crystal & space group & system & theory & remark & result \\
\hline
SnGeSi$_{2}$O$_{8}$ & P2 & neutral Si vacancy (VSi) (site 1 of 2), 24-atom cell & RS-DDH & - & calculated HOMO-LUMO energy gap ΔE$_{HL}$ 2.575 eV; net μ$_{spin}$ per cell 4 Bohr magnetons; maximum site-projected spin moment 0.770 Bohr magnetons \\
RhZr$_{4}$Ge & I422 & - & r2SCAN+SOC & - & average DOS within approximately ±0.4 eV of the Fermi level 0.937 states/eV per atom \\
PdMoHf$_{2}$ & Fm$\bar{3}$m & - & WC & - & average DOS within approximately ±0.2 eV of the Fermi level 0.418 states/eV per atom; Fermi velocity averaged over the Fermi surface 4.356 10⁵ m/s \\
Ir$_{9}$Nb$_{2}$Hf & P$\bar{3}$m1 & - & LDA & - & E$_{form}$ -0.7 eV atom⁻¹ \\
CdI2-type silicon disulfide & P$\bar{3}$m1 & Re-for-Si substitution (ReSi), 1 in 24 & r²SCAN & - & net μ$_{spin}$ per cell 3 Bohr magnetons; maximum site-projected spin moment 1.612 Bohr magnetons \\
Co$_{3}$Sc$_{6}$AsP$_{2}$ & C2 & - & GGA-PBEsol & - & E$_{form}$ -0.9 eV atom⁻¹ \\
Ta$_{5}$C$_{2}$N$_{3}$ & Cm & neutral C vacancy (VC) (site 1 of 2), 30-atom cell, from the pure elements & r2SCAN+SOC & doubtful: it includes the strain energy of another functional's geometry & defect formation energy 2.1 eV \\
Sc2PBi & R-3m & (11-20) surface, 9.5 Å film & r2SCAN+SOC & - & average DOS within approximately ±0.2 eV of the Fermi level 0.549 states/eV per atom \\
Sc$_{4}$Ge$_{2}$O & I4/mmm & Sb-for-Ge substitution (SbGe), 1 in 10 & r²SCAN & - & average DOS within approximately ±0.4 eV of the Fermi level 0.750 states/eV per atom \\
Ru$_{7}$Ge$_{2}$Si$_{5}$ & P4/mmm & - & r²SCAN & - & average DOS within approximately ±0.4 eV of the Fermi level 0.160 states/eV per atom \\
ZnCd$_{3}$S$_{3}$Te & R3m & - & PET-MAD-S 1.6 (machine-learned potential) & - & lowest zone-center optical phonon frequency (negative if imaginary) 48.56 cm-1 \\
Al$_{2}$Ga$_{3}$P$_{4}$Sb (11$\bar{2}$0) surface & R3m & 7.9 Å film & HISS & - & calculated band-gap energy 1.7 eV \\
Pb$_{2}$Co$_{25}$ & Immm & close pair & r²SCAN & - & average DOS within approximately ±0.4 eV of the Fermi level 0.808 states/eV per atom; spin polarization near E$_{F}$ -63.25 %; maximum site-projected spin moment 2.003 Bohr magnetons \\
Cs2CeCl6 & Fm-3m & (111) surface, 12.2 Å film & r2SCAN+D4 & - & ionisation energy 7.3 eV \\
BaCaF2 & R-3m & (10-10) surface, 6.3 Å film & HSEsol & doubtful: it includes the strain energy of another functional's geometry & surface energy σ 0.5 J/m² \\
Al$_{2}$Mo$_{3}$Ti$_{3}$ (10$\bar{1}$0) surface & R32 & 6.1 Å film & HISS & doubtful: it includes the strain energy of another functional's geometry & surface energy σ 2.5 J/m² \\
Nb$_{5}$Te$_{4}$ & I4/m & Ta-for-Nb substitution (TaNb) (12-fold site), 1 in 15 & PET-MAD-S 1.6 (machine-learned potential) & - & ΔE$_{sub}$ 0.2 eV \\
Ga3BNAs3 & P1 & neutral As vacancy (next to 4 Ga), 32-atom cell, from the pure elements & LDA & doubtful: it includes the strain energy of another functional's geometry & defect formation energy 1.1 eV \\
ZrNb2VN4 & Pmm2 & Ti substituting for Nb (site 1 of 2), 1 in 8 & AM05 & - & average DOS within approximately ±0.4 eV of the Fermi level 0.427 states/eV per atom \\
SnHfS$_{4}$ & Imma & - & HSE06@PBE & - & calculated band-gap energy 1.2 eV \\
Ti5Ge3N & P63/mcm & - & HSE & - & average DOS within approximately ±0.4 eV of the Fermi level 0.408 states/eV per atom \\
gamma-copper molybdate & - & Cr-for-Cu substitution (CrCu) (site 2 of 3), 1 in 6 & r²SCAN & doubtful: two programs disagree under PBEsol & maximum site-projected spin moment 2.449 Bohr magnetons \\
AuMgSr & Pnma & - & GGA-PBEsol & - & average DOS within approximately ±0.4 eV of the Fermi level 0.535 states/eV per atom; arithmetic mean of the Voigt and Reuss shear moduli 19.19 GPa; isotropic Young's modulus in the Voigt–Reuss–Hill (VRH) scheme 50.50 GPa; ν$_{H}$ 0.316; longitudinal wave velocity of the polycrystalline aggregate 3.264 km/s; v$_{t}$ (polycrystal) 1.694 km/s \\
LiLaGe2 & Pnma & (001) surface, 21.5 Å film & HSE & - & calculated band-gap energy 0.0 eV \\